First-principles data

a-SiO2 slab with 4.1 surface OH per nm², reaction OH* + HexSH → C6H13S* + H2O (HexSH = hexanethiol), 1.45 nm² supercell, gas pressure 10 Pa by transition-state theory on optB88-vdW//r²SCAN+rVV10 (remark: r2SCAN+rVV10 missed its lab check on sticking probabilities; one patch of a glass that a learned potential made; the slab has a lower form) → log10 of the net rate per site in s⁻¹, ignoring competing reactions (150 °C) -6.2, log10 of the net rate per site in s⁻¹, ignoring competing reactions (250 °C) -4.8, log10 of the net rate per site in s⁻¹, ignoring competing reactions (350 °C) -4.3, log10 of the net rate per site in s⁻¹, ignoring competing reactions (450 °C) -3.9